Computed values

1. CsYMo₂O₈ in P2/c, p-type transport: HSE06 + spin-orbit coupling Seebeck coefficient at 600 K (doping 1e+18 per cm³) 797 μV/K, Seebeck coefficient at 600 K (doping 1e+19 per cm³) 599 μV/K, Seebeck coefficient at 600 K (doping 1e+20 per cm³) 400 μV/K, Seebeck coefficient at 600 K (doping 1e+21 per cm³) 200 μV/K
2. Sr₃SnTe₄ in P4/mmm, conduction electrons: r2SCAN + spin-orbit coupling (remark: The undoped crystal's own electrons and holes change the coefficient by 10 μV/K or more up to 10¹⁸ per cm³ at 900 K, and the second set's often at heavier doping and lower temperature too. Those values hang on the gap, and on giving electrons and holes the same relaxation time. r2SCAN usually makes a gap too narrow. HSE06 gives these bands a gap of 1.06 eV) Seebeck coefficient at 600 K (doping 1e+18 per cm³) -509 μV/K, Seebeck coefficient at 600 K (doping 1e+19 per cm³) -314 μV/K, Seebeck coefficient at 600 K (doping 1e+20 per cm³) -155 μV/K, Seebeck coefficient at 600 K (doping 1e+21 per cm³) -69 μV/K
3. KNaS in Pnma, holes: r2SCAN + spin-orbit coupling Seebeck coefficient at 600 K (doping 1e+18 per cm³) 774 μV/K, Seebeck coefficient at 600 K (doping 1e+19 per cm³) 576 μV/K, Seebeck coefficient at 600 K (doping 1e+20 per cm³) 380 μV/K, Seebeck coefficient at 600 K (doping 1e+21 per cm³) 195 μV/K
4. ScO₂ in C2/m, conduction electrons: HSE06 + spin-orbit coupling Seebeck coefficient at 600 K (doping 1e+18 per cm³) -745 μV/K, Seebeck coefficient at 600 K (doping 1e+19 per cm³) -546 μV/K, Seebeck coefficient at 600 K (doping 1e+20 per cm³) -349 μV/K, Seebeck coefficient at 600 K (doping 1e+21 per cm³) -157 μV/K
5. Sr₅Si₃ in I4/mcm, p-type transport: r2SCAN + spin-orbit coupling (remark: The undoped crystal's own electrons and holes change the coefficient by 10 μV/K or more up to 10²¹ per cm³ at 300 K, up to 10²¹ at 600 K and up to 10²¹ at 900 K, and the second set's often at heavier doping and lower temperature too. Those values hang on the overlap, and on giving electrons and holes the same relaxation time. r2SCAN can close a real gap. HSE06 gives these bands no gap) Seebeck coefficient at 600 K (doping 1e+18 per cm³) 10 μV/K, Seebeck coefficient at 600 K (doping 1e+19 per cm³) 10 μV/K, Seebeck coefficient at 600 K (doping 1e+20 per cm³) 11 μV/K, Seebeck coefficient at 600 K (doping 1e+21 per cm³) 12 μV/K
6. InTaO₄ in C2/m, p-type transport: r2SCAN + spin-orbit coupling Seebeck coefficient at 600 K (doping 1e+18 per cm³) 785 μV/K, Seebeck coefficient at 600 K (doping 1e+19 per cm³) 587 μV/K, Seebeck coefficient at 600 K (doping 1e+20 per cm³) 389 μV/K, Seebeck coefficient at 600 K (doping 1e+21 per cm³) 198 μV/K
7. SrSiF₆ in R3̄m, conduction electrons: r2SCAN + spin-orbit coupling Seebeck coefficient at 600 K (doping 1e+18 per cm³) -497 μV/K, Seebeck coefficient at 600 K (doping 1e+19 per cm³) -302 μV/K, Seebeck coefficient at 600 K (doping 1e+20 per cm³) -126 μV/K
8. Zn₄P₆N₁₂Se in I4̄3m, conduction electrons: r2SCAN + spin-orbit coupling Seebeck coefficient at 600 K (doping 1e+18 per cm³) -559 μV/K, Seebeck coefficient at 600 K (doping 1e+19 per cm³) -362 μV/K, Seebeck coefficient at 600 K (doping 1e+20 per cm³) -180 μV/K, Seebeck coefficient at 600 K (doping 1e+21 per cm³) -90 μV/K
9. CaPdTeO6 in P-31c, electrons: HSE06 + spin-orbit coupling Seebeck coefficient at 600 K (doping 1e+18 per cm³) -825 μV/K, Seebeck coefficient at 600 K (doping 1e+19 per cm³) -626 μV/K, Seebeck coefficient at 600 K (doping 1e+20 per cm³) -428 μV/K, Seebeck coefficient at 600 K (doping 1e+21 per cm³) -226 μV/K
10. ZrTi₂N₄ in Cmcm, conduction electrons: HSE06 + spin-orbit coupling Seebeck coefficient at 600 K (doping 1e+18 per cm³) -6 μV/K, Seebeck coefficient at 600 K (doping 1e+19 per cm³) -9 μV/K, Seebeck coefficient at 600 K (doping 1e+20 per cm³) -30 μV/K, Seebeck coefficient at 600 K (doping 1e+21 per cm³) -34 μV/K
11. AuTe₂I in Pmma, conduction electrons: HSE06 + spin-orbit coupling Seebeck coefficient at 600 K (doping 1e+18 per cm³) 14 μV/K, Seebeck coefficient at 600 K (doping 1e+19 per cm³) 11 μV/K, Seebeck coefficient at 600 K (doping 1e+20 per cm³) -11 μV/K, Seebeck coefficient at 600 K (doping 1e+21 per cm³) -64 μV/K
12. LiReO₂F₄ in P4̄2₁m, p-type transport: HSE06 + spin-orbit coupling (remark: The holes are so heavy that they may hop rather than move in bands, which the calculation assumes) Seebeck coefficient at 600 K (doping 1e+18 per cm³) 858 μV/K, Seebeck coefficient at 600 K (doping 1e+19 per cm³) 659 μV/K, Seebeck coefficient at 600 K (doping 1e+20 per cm³) 460 μV/K, Seebeck coefficient at 600 K (doping 1e+21 per cm³) 258 μV/K
13. V2O5 in C2/m, holes: HSE06 + spin-orbit coupling Seebeck coefficient at 600 K (doping 1e+18 per cm³) 816 μV/K, Seebeck coefficient at 600 K (doping 1e+19 per cm³) 618 μV/K, Seebeck coefficient at 600 K (doping 1e+20 per cm³) 420 μV/K, Seebeck coefficient at 600 K (doping 1e+21 per cm³) 223 μV/K
14. MgHgSi₂As₄ in I4̄, conduction electrons: r2SCAN + spin-orbit coupling Seebeck coefficient at 600 K (doping 1e+18 per cm³) -375 μV/K, Seebeck coefficient at 600 K (doping 1e+19 per cm³) -213 μV/K, Seebeck coefficient at 600 K (doping 1e+20 per cm³) -104 μV/K
15. ZnMoO₄ in C2/c, conduction electrons: r2SCAN + spin-orbit coupling Seebeck coefficient at 600 K (doping 1e+18 per cm³) -747 μV/K, Seebeck coefficient at 600 K (doping 1e+19 per cm³) -549 μV/K, Seebeck coefficient at 600 K (doping 1e+20 per cm³) -351 μV/K, Seebeck coefficient at 600 K (doping 1e+21 per cm³) -160 μV/K
16. LuYO2(O2) in Cm, electrons: HSE06 + spin-orbit coupling Seebeck coefficient at 600 K (doping 1e+18 per cm³) -784 μV/K, Seebeck coefficient at 600 K (doping 1e+19 per cm³) -586 μV/K, Seebeck coefficient at 600 K (doping 1e+20 per cm³) -389 μV/K, Seebeck coefficient at 600 K (doping 1e+21 per cm³) -198 μV/K
17. BaSr₂Bi₂ in P3̄m1, p-type transport: r2SCAN + spin-orbit coupling (remark: The undoped crystal's own electrons and holes change the coefficient by 10 μV/K or more up to 10¹⁸ per cm³ at 900 K, and the second set's often at heavier doping and lower temperature too. Those values hang on the gap, and on giving electrons and holes the same relaxation time. r2SCAN usually makes a gap too narrow. HSE06 gives these bands a gap of 1.01 eV) Seebeck coefficient at 600 K (doping 1e+18 per cm³) 620 μV/K, Seebeck coefficient at 600 K (doping 1e+19 per cm³) 423 μV/K, Seebeck coefficient at 600 K (doping 1e+20 per cm³) 240 μV/K, Seebeck coefficient at 600 K (doping 1e+21 per cm³) 107 μV/K
18. Cu₂CdGeTe₂Se₂ in C2, conduction electrons: r2SCAN + spin-orbit coupling (remark: The undoped crystal's own electrons and holes change the coefficient by 10 μV/K or more up to 10¹⁹ per cm³ at 600 K and up to 10¹⁹ at 900 K, and the second set's often at heavier doping and lower temperature too. Those values hang on the gap, and on giving electrons and holes the same relaxation time. r2SCAN usually makes a gap too narrow. HSE06 gives these bands a gap of 0.69 eV) Seebeck coefficient at 600 K (doping 1e+18 per cm³) -160 μV/K, Seebeck coefficient at 600 K (doping 1e+19 per cm³) -201 μV/K, Seebeck coefficient at 600 K (doping 1e+20 per cm³) -115 μV/K
19. calcite (CaCO₃), conduction electrons: HSE06 + spin-orbit coupling Seebeck coefficient at 600 K (doping 1e+18 per cm³) -742 μV/K, Seebeck coefficient at 600 K (doping 1e+19 per cm³) -543 μV/K, Seebeck coefficient at 600 K (doping 1e+20 per cm³) -348 μV/K, Seebeck coefficient at 600 K (doping 1e+21 per cm³) -175 μV/K
20. CoAsS in Pmn2₁, conduction electrons: r2SCAN + spin-orbit coupling (remark: The undoped crystal's own electrons and holes change the coefficient by 10 μV/K or more up to 10¹⁹ per cm³ at 300 K, up to 10²⁰ at 600 K and up to 10²⁰ at 900 K, and the second set's often at heavier doping and lower temperature too. Those values, of which some even have their sign reversed, hang on the gap, and on giving electrons and holes the same relaxation time. r2SCAN usually makes a gap too narrow. HSE06 gives these bands a gap of 0.78 eV) Seebeck coefficient at 600 K (doping 1e+18 per cm³) 33 μV/K, Seebeck coefficient at 600 K (doping 1e+19 per cm³) 3 μV/K, Seebeck coefficient at 600 K (doping 1e+20 per cm³) -171 μV/K, Seebeck coefficient at 600 K (doping 1e+21 per cm³) -108 μV/K
21. HgAsP in P3m1, p-type transport: HSE06 + spin-orbit coupling Seebeck coefficient at 600 K (doping 1e+18 per cm³) 528 μV/K, Seebeck coefficient at 600 K (doping 1e+19 per cm³) 433 μV/K, Seebeck coefficient at 600 K (doping 1e+20 per cm³) 241 μV/K, Seebeck coefficient at 600 K (doping 1e+21 per cm³) 92 μV/K
22. AuIn₅S₈ in F4̄3m, p-type transport: HSE06 + spin-orbit coupling Seebeck coefficient at 600 K (doping 1e+18 per cm³) 44 μV/K, Seebeck coefficient at 600 K (doping 1e+19 per cm³) 568 μV/K, Seebeck coefficient at 600 K (doping 1e+20 per cm³) 390 μV/K, Seebeck coefficient at 600 K (doping 1e+21 per cm³) 190 μV/K
23. CsAu(NH₃) in C2/c, p-type transport: HSE06 + spin-orbit coupling Seebeck coefficient at 600 K (doping 1e+18 per cm³) 568 μV/K, Seebeck coefficient at 600 K (doping 1e+19 per cm³) 370 μV/K, Seebeck coefficient at 600 K (doping 1e+20 per cm³) 174 μV/K, Seebeck coefficient at 600 K (doping 1e+21 per cm³) 39 μV/K
24. BaSrTiO4 in I4mm, electrons: r2SCAN + spin-orbit coupling Seebeck coefficient at 600 K (doping 1e+18 per cm³) -605 μV/K, Seebeck coefficient at 600 K (doping 1e+19 per cm³) -407 μV/K, Seebeck coefficient at 600 K (doping 1e+20 per cm³) -209 μV/K, Seebeck coefficient at 600 K (doping 1e+21 per cm³) -43 μV/K
25. BaZnSn₂F₈ in P1̄, p-type transport: HSE06 + spin-orbit coupling Seebeck coefficient at 600 K (doping 1e+18 per cm³) 714 μV/K, Seebeck coefficient at 600 K (doping 1e+19 per cm³) 516 μV/K, Seebeck coefficient at 600 K (doping 1e+20 per cm³) 318 μV/K, Seebeck coefficient at 600 K (doping 1e+21 per cm³) 126 μV/K
26. BaBi₂O₆ in Fddd, p-type transport: r2SCAN + spin-orbit coupling Seebeck coefficient at 600 K (doping 1e+18 per cm³) 749 μV/K, Seebeck coefficient at 600 K (doping 1e+19 per cm³) 551 μV/K, Seebeck coefficient at 600 K (doping 1e+20 per cm³) 355 μV/K, Seebeck coefficient at 600 K (doping 1e+21 per cm³) 179 μV/K
27. Ga₂TeSe₄ in I4/m, conduction electrons: r2SCAN + spin-orbit coupling Seebeck coefficient at 600 K (doping 1e+18 per cm³) -645 μV/K, Seebeck coefficient at 600 K (doping 1e+19 per cm³) -448 μV/K, Seebeck coefficient at 600 K (doping 1e+20 per cm³) -260 μV/K, Seebeck coefficient at 600 K (doping 1e+21 per cm³) -112 μV/K
28. C₆H₁₀N₃O₆PZn in P1̄, conduction electrons: r2SCAN + spin-orbit coupling (remark: The electrons are so heavy that they may hop rather than move in bands, which the calculation assumes) Seebeck coefficient at 600 K (doping 1e+18 per cm³) -756 μV/K, Seebeck coefficient at 600 K (doping 1e+19 per cm³) -558 μV/K, Seebeck coefficient at 600 K (doping 1e+20 per cm³) -359 μV/K, Seebeck coefficient at 600 K (doping 1e+21 per cm³) -160 μV/K
29. MgSnF₆ in R3̄, conduction electrons: r2SCAN + spin-orbit coupling Seebeck coefficient at 600 K (doping 1e+18 per cm³) -532 μV/K, Seebeck coefficient at 600 K (doping 1e+19 per cm³) -335 μV/K, Seebeck coefficient at 600 K (doping 1e+20 per cm³) -154 μV/K, Seebeck coefficient at 600 K (doping 1e+21 per cm³) -42 μV/K
30. Mg₄Te₃S in Pmm2, p-type transport: r2SCAN + spin-orbit coupling Seebeck coefficient at 600 K (doping 1e+18 per cm³) 608 μV/K, Seebeck coefficient at 600 K (doping 1e+19 per cm³) 409 μV/K, Seebeck coefficient at 600 K (doping 1e+20 per cm³) 212 μV/K, Seebeck coefficient at 600 K (doping 1e+21 per cm³) 58 μV/K
31. Ca2GeO4 in Fddd, holes: HSE06 + spin-orbit coupling Seebeck coefficient at 600 K (doping 1e+18 per cm³) 757 μV/K, Seebeck coefficient at 600 K (doping 1e+19 per cm³) 559 μV/K, Seebeck coefficient at 600 K (doping 1e+20 per cm³) 362 μV/K, Seebeck coefficient at 600 K (doping 1e+21 per cm³) 175 μV/K
32. K₃BP₂ in C2/c, conduction electrons: HSE06 + spin-orbit coupling Seebeck coefficient at 600 K (doping 1e+18 per cm³) -642 μV/K, Seebeck coefficient at 600 K (doping 1e+19 per cm³) -444 μV/K, Seebeck coefficient at 600 K (doping 1e+20 per cm³) -253 μV/K, Seebeck coefficient at 600 K (doping 1e+21 per cm³) -87 μV/K